DFT results

[DFT (r2SCAN)] IrTaTi₄(11-2) surface (space group C2/m): E_surf = 2.19 J m-2
[DFT (r2SCAN)] IrNd₃Si₂(102) surface (space group Pnma): E_surf = 1.05 J m-2
[DFT (r2SCAN)] Ga₂Fe₅Si (space group C2/m): magnetic moment per atom = 1.59 μB per atom
[DFT (r2SCAN)] Li3SnB5O10 (space group P-1): calculated density = 2.72 g/cm3, signed distance to the hull of all other phases (positive above) = 50 meV atom⁻¹, cohesive energy of the solid = 5.95 eV per atom
[HSE06+D3] Bi₁₄Te₁₃S₈ (space group R3): magnetic moment per atom = 0.00 μB per atom
[r2SCAN+rVV10] CdC₄HO₄N₃·2H₂O(100) surface (space group P2₁/c): E_surf = 0.29 J m-2
[r2SCAN+rVV10] ordered PbZr₀.₅Ti₀.₅O₃ (space group P4mm): calculated density = 7.95 g/cm3, signed distance to the hull of all other phases (positive above) = 18 meV atom⁻¹, cohesive energy of the solid = 6.10 eV per atom
[r2SCAN+D4] Ta₃Te₂(001) surface (space group P-4m2): E_surf = 0.16 J m-2
[RPBE] zinc-blende GaN (space group F-43m), (110) surface: ΔE_C (RPBE) = 3.78 eV
[DFT (r2SCAN)] ordered Ta₀.₂₅Nb₀.₇₅C(201) surface (space group Cmmm) (remark: on (201), with the saddle 0.03 eV below the gas): r2SCAN E_act for surface dissociation of H₂O (gas-phase initial state) = 0.00 eV
[DFT-PBEsol] La3NiIr2 (space group Pnma): bulk elastic modulus = 77 GPa
[the study of a defect (r2SCAN+rVV10, against HSE06's band edges, with one trapped carrier's self-interaction removed)] luzonite-type In₀.₇₅Ga₀.₂₅As (space group P-43m), interstitial N atom (Nᵢ): defect formation energy E_f (EF at midgap, most favorable chemical potentials) = 3.81 eV, energy to form the interstitial from its elemental reservoir at a mid-gap Fermi level = 2.78 eV
[r2SCAN+rVV10] ordered PbTe₀.₂S₀.₈ (space group R-3m): calculated density = 7.74 g/cm3, signed distance to the hull of all other phases (positive above) = 14 meV atom⁻¹, cohesive energy of the solid = 3.63 eV per atom
[DFT (r2SCAN)] ZnGd₂BaO₅(210) surface (space group Pnma): E_surf = 1.14 J m-2
[DFT (r2SCAN)] Zr₃Pb₂O₈ (space group C2/m): magnetic moment per atom = 0.00 μB per atom
[RPBE] Pb₈Mn₁₁(100) surface (space group Pnma) (remark: on the Mn side of (100), next to Mn): RPBE activation energy for N₂* dissociation = 1.13 eV, activation barrier Ea for dissociating gaseous N₂ on the surface, calculated with the RPBE functional = 0.45 eV, final-state energy EFS for N₂ dissociation (adjacent fragments, RPBE) = -0.83 eV, DFT-RPBE transition state energy for dissociative chemisorption of N₂ = 0.453 eV
[DFT (r2SCAN)] PuNi3-type Ir₃Nd (remark: 4f moments left out): magnetic moment per atom = 0.00 μB per atom
[r2SCAN+U ΔSCF, scaled to measurement] GdTl₃I₆ (space group C2): estimated energy of the first Ce³⁺ 4f–5d absorption band = 3.20 eV
[RPBE] Pt2Ga3 (space group P-3m1), (01-11) surface (remark: on (01−11), next to Ga and Pt): RPBE activation energy for O₂* dissociation = 0.403 eV, final-state energy EFS for O₂ dissociation (adjacent fragments, RPBE) = -1.99 eV
[r2SCAN+rVV10] silver hexafluorotantalate (space group Fm-3m): calculated density = 4.12 g/cm3, signed distance to the hull of all other phases (positive above) = 46 meV atom⁻¹, cohesive energy of the solid = 5.00 eV per atom
[r2SCAN's bands with HSE06's correction to the gap (with spin-orbit coupling)] beta-sodium metagallate, temperature: 300, carriers: electrons, doping: 19: bandgap calculated with spin–orbit coupling (SOC) = 4.65 eV
[r2SCAN+U+rVV10] Y2Mn2O7 (space group Fd-3m): calculated density = 5.49 g/cm3, signed distance to the hull of all other phases (positive above) = -58 meV atom⁻¹
[DFT (r2SCAN)] RuRh4 (space group R-3m), (01-15) surface: work function = 5.09 eV
[G0W0@r2SCAN (with r2SCAN's spin-orbit coupling added)] GaMg₂SbN₄ (space group Pmn2₁): calculated minimum direct band gap (G0W0+SOC) = 3.01 eV, calculated G₀W₀+SOC gap difference Eg(direct) − Eg(fundamental) = 0.00 eV